According to GFN1-xTB (tight binding), Sn2GeSi in R3m, rhombohedral has an elastic constant C44 of 22.22 GPa, a Poisson's ratio (Hill average) of 0.337, a Vickers hardness (empirical estimate) of 3.798 GPa, a longitudinal speed of sound in a polycrystal of 4.504 km/s, a transverse speed of sound in a polycrystal of 2.235 km/s and an elastic Debye temperature of 246.3 K. According to SCAN, B2 HfRu in Pm-3m has an elastic constant C44 of 92.89 GPa, a Poisson's ratio (Hill average) of 0.279, a longitudinal speed of sound in a polycrystal of 5.098 km/s, a transverse speed of sound in a polycrystal of 2.825 km/s and an elastic Debye temperature of 368.6 K.